compound; symmetry; case; method; remark; result
monoclinic ZrO2; P21/c; Ta on Zr's site next to Y on Zr's site, charge +1, spin 1/2, about C1 symmetry, nucleus: Ta with 7 O at 1.91 to 2.23 Å, part of the defect, 3.71 Å from the atom with the most spin; r2SCAN on HSE06 geometries; -; ∫(ρ↑ − ρ↓) dV over the atom's Voronoi cell -0.002 electrons
α-quartz GeO2; P3_121; nearest-neighbor P_Ge–Y_Ge pair, charge +1, spin 1/2, about C1 symmetry, nucleus: Y with 6 O at 2.04 to 3.00 Å, part of the defect, 2.48 Å from the atom with the most spin; HSE06; a lower, rearranged state exists; "∫(ρ↑ − ρ↓) dV over the atom's Voronoi cell -0.007 electrons; s contribution to the site's PAW-sphere spin magnetisation -0.001 electrons; p-orbital spin population in the atom's PAW sphere -0.003 electrons; Nd↑ − Nd↓ in the atom's PAW sphere -0.008 electrons"
ZB InP; -; In_P defect, charge -1, spin 1/2, about Cs symmetry, nucleus: In with 3 P at 2.58 Å and 1 In at 2.63 Å, 2.63 Å from the atom with the most spin; DD-PBE0 on HSE06 geometries; -; ∫(ρ↑ − ρ↓) dV over the atom's Voronoi cell 0.005 electrons
HfZrO4; Pc; Al on Hf's site next to W on Hf's site, polar orthorhombic phase, Hf and Zr in alternate (001) planes, charge 0, spin 1/2, about C1 symmetry, nucleus: Al with 6 O at 1.89 to 2.13 Å, part of the defect, 3.76 Å from the atom with the most spin; r2SCAN on HSE06 geometries; -; ∫(ρ↑ − ρ↓) dV over the atom's Voronoi cell 0.000 electrons
C; Fd-3m; Sc_C defect, charge 0, spin 1/2, about Cs symmetry, nucleus: C with 4 C at 1.52 to 1.55 Å, 2.25 Å from the atom with the most spin, mean of 2 alike; r2SCAN on HSE06 geometries; -; ∫(ρ↑ − ρ↓) dV over the atom's Voronoi cell 0.022 electrons
4H-SiC; P6_3mc; Ru_Si defect, 4H polytype, charge -1, spin 1/2, on the hexagonal site of Si, about Cs symmetry, nucleus: Si with 4 C at 1.86 to 1.90 Å, 3.09 Å from the atom with the most spin; HSE06; -; "∫(ρ↑ − ρ↓) dV over the atom's Voronoi cell 0.033 electrons; s contribution to the site's PAW-sphere spin magnetisation 0.002 electrons; p-orbital spin population in the atom's PAW sphere 0.002 electrons; Nd↑ − Nd↓ in the atom's PAW sphere 0.006 electrons"
rutile TiO2; P42/mnm; Pd on Ti's site, charge +1, spin 1/2, about C1 symmetry, nucleus: Ti with 6 O at 1.89 to 2.04 Å, 4.57 Å from the atom with the most spin; PBEsol on HSE06 geometries; a lower, rearranged state exists; ∫(ρ↑ − ρ↓) dV over the atom's Voronoi cell -0.002 electrons
zinc-blende GaAs; -; nearest-neighbor B_Ga–Ga_As pair, charge -1, spin 1/2, about Cs symmetry, nucleus: Ga with 3 As at 2.46 to 2.52 Å and 1 Ga at 2.52 Å, 2.52 Å from the atom with the most spin, mean of 2 alike; PBEsol on HSE06 geometries; -; ∫(ρ↑ − ρ↓) dV over the atom's Voronoi cell 0.118 electrons
baddeleyite-type HfO2; -; nearest-neighbor Zr_Hf–Cu_i pair, charge 0, spin 1/2, about C1 symmetry, nucleus: Hf with 7 O at 2.04 to 2.25 Å, 3.41 Å from the atom with the most spin; r2SCAN on HSE06 geometries; this charge is never the stable one; ∫(ρ↑ − ρ↓) dV over the atom's Voronoi cell 0.012 electrons
alpha-Al2O3; R-3c; Hf on Al's site next to a vacancy of Al, charge -3, spin 1/2, about C1 symmetry, nucleus: Al with 6 O at 1.86 to 1.95 Å, part of the defect, 3.58 Å from the atom with the most spin; DD-PBE0 on HSE06 geometries; -; ∫(ρ↑ − ρ↓) dV over the atom's Voronoi cell 0.001 electrons
zircon-type ZrSiO4; -; Al_Si defect, charge 0, spin 1/2, about Cs symmetry, nucleus: Al with 4 O at 1.70 to 1.82 Å, part of the defect, 1.82 Å from the atom with the most spin; PBEsol on HSE06 geometries; a lower, rearranged state exists; ∫(ρ↑ − ρ↓) dV over the atom's Voronoi cell -0.005 electrons
zinc-blende GaP; -; Ru_Ga defect, charge -1, spin 1, about C3v symmetry, nucleus: Ga with 4 P at 2.37 to 2.38 Å, 3.84 Å from the atom with the most spin, mean of 3 alike; PBEsol on HSE06 geometries; the ground state is unsure; ∫(ρ↑ − ρ↓) dV over the atom's Voronoi cell 0.023 electrons
cubic Y2O3; Ia-3; Zr on Y's site next to Zr on Y's site, charge -1, spin 1/2, on the Y site with 6 O at a mean 2.28 Å and the Y site with 6 O at a mean 2.28 Å, about C1 symmetry, nucleus: Y with 6 O at 2.25 to 2.36 Å, 3.76 Å from the atom with the most spin; DD-PBE0 on HSE06 geometries; -; ∫(ρ↑ − ρ↓) dV over the atom's Voronoi cell 0.061 electrons
rutile SnO2; P4_2/mnm; Mn_Sn defect, charge -1, spin 2, about C2h symmetry, nucleus: Sn with 6 O at 2.06 to 2.10 Å, 3.66 Å from the atom with the most spin, mean of 2 alike; DD-PBE0 on HSE06 geometries; -; ∫(ρ↑ − ρ↓) dV over the atom's Voronoi cell 0.002 electrons
beta-Ga2O3; C2/m; nearest-neighbor Cl_O–Zn_Ga pair, charge +1, spin 1/2, on the Ga site with 4 O at a mean 1.84 Å and the O site with 3 Ga at a mean 1.91 Å, about C1 symmetry, nucleus: Ga with 4 O at 1.81 to 1.89 Å, 3.26 Å from the atom with the most spin; HSE06; -; "∫(ρ↑ − ρ↓) dV over the atom's Voronoi cell -0.003 electrons; s contribution to the site's PAW-sphere spin magnetisation -0.002 electrons; p-orbital spin population in the atom's PAW sphere -0.003 electrons; Nd↑ − Nd↓ in the atom's PAW sphere 0.002 electrons"
2H-AlN; -; Pd_Al defect, charge 0, spin 3/2, about C3v symmetry, nucleus: Pd with 4 N at 2.08 to 2.10 Å, part of the defect and with the most spin; PBEsol on HSE06 geometries; -; ∫(ρ↑ − ρ↓) dV over the atom's Voronoi cell 1.291 electrons
beta-Si3N4; P63/m; Si on N's site next to Ti on Si's site, charge +2, spin 3/2, on the N site with 3 Si at a mean 1.74 Å, about Cs symmetry, nucleus: Si with 3 N at 1.73 to 1.76 Å, 2.56 Å from the atom with the most spin, mean of 2 alike; HSE06; the ground state is unsure; "∫(ρ↑ − ρ↓) dV over the atom's Voronoi cell 0.171 electrons; s contribution to the site's PAW-sphere spin magnetisation 0.020 electrons; p-orbital spin population in the atom's PAW sphere 0.045 electrons; Nd↑ − Nd↓ in the atom's PAW sphere 0.013 electrons"
quartz (SiO2); P3_221; nearest-neighbor Ga_Si–Sn_Si pair, charge 0, spin 1/2, about C1 symmetry, nucleus: Sn with 4 O at 1.89 to 2.00 Å, part of the defect, 2.0 Å from the atom with the most spin; PBEsol on HSE06 geometries; -; ∫(ρ↑ − ρ↓) dV over the atom's Voronoi cell -0.006 electrons
zinc-blende Si0.5Ge0.5; F-43m; Ni_Si defect, an ordered alloy, charge -1, spin 1/2, about Cs symmetry, nucleus: Si with 4 Ge at 2.40 to 2.43 Å, 3.96 Å from the atom with the most spin, mean of 2 alike; PBEsol on HSE06 geometries; "not the lowest state that a search found; not HSE06's ground state"; ∫(ρ↑ − ρ↓) dV over the atom's Voronoi cell 0.004 electrons
diamond-cubic Ge; Fd-3m; nearest-neighbor C_Ge–H_i pair, at the measured lattice, charge 0, spin 1/2, about C3v symmetry, nucleus: C with 1 H at 1.11 Å and 3 Ge at 2.05 to 2.06 Å, part of the defect, 3.28 Å from the atom with the most spin; r2SCAN on HSE06 geometries; -; ∫(ρ↑ − ρ↓) dV over the atom's Voronoi cell 0.072 electrons
diamond cubic Si; Fd-3m; nearest-neighbor C_Si–In_Si pair, charge 0, spin 1/2, about Cs symmetry, nucleus: In with 1 C at 2.31 Å and 3 Si at 2.56 to 2.61 Å, part of the defect, 2.61 Å from the atom with the most spin; PBEsol on HSE06 geometries; the cell is far too small for this state; ∫(ρ↑ − ρ↓) dV over the atom's Voronoi cell 0.037 electrons
tetragonal SrTiO3; -; Pd_Ti defect, charge -1, spin 1/2, about C1 symmetry, nucleus: Ti with 6 O at 1.80 to 2.06 Å, 3.91 Å from the atom with the most spin; PBEsol on HSE06 geometries; some of the distortion may be the host's own; ∫(ρ↑ − ρ↓) dV over the atom's Voronoi cell 0.040 electrons
Si2N2O; Cmc2_1; vanadium dopant on a Si site, charge 0, spin 1/2, about C1 symmetry, nucleus: Si with 1 O at 1.62 Å and 3 N at 1.70 to 1.73 Å, 3.01 Å from the atom with the most spin; PBEsol on HSE06 geometries; -; ∫(ρ↑ − ρ↓) dV over the atom's Voronoi cell 0.005 electrons
bixbyite In2O3; -; Se_O defect, charge +1, spin 1/2, about C1 symmetry, nucleus: Se with 1 O at 2.36 Å and 4 In at 2.42 to 2.90 Å, part of the defect and with the most spin; r2SCAN on HSE06 geometries; this charge is never the stable one; ∫(ρ↑ − ρ↓) dV over the atom's Voronoi cell 0.398 electrons